DFT results

Task: estimate the r2SCAN result for CrCu₅ in #65 (remark: not the ground state).
Answer: minimum optical phonon frequency ω_min at the Γ point (imaginary modes negative) 149.9 cm-1